Calculated properties

[ωB97M-V//PBE0-D3(BJ)] the gas-phase reaction Pd(C5Me5)2 → Pd(C5Me5) + C5Me5 (remark: not checked against measurements; a ground state's spin is unsure): ΔG_r at 700 K and 1 bar = 91 kJ mol⁻¹
[ωB97M-V//PBE0-D3(BJ)] gas-phase reaction Ti(NEtMe)(OMe)3 → Ti(OMe)3 + NEtMe (remark: not checked against measurements; unsure, as CCSD(T) disagrees): ΔG_r at 700 K and 1 bar = 132 kJ mol⁻¹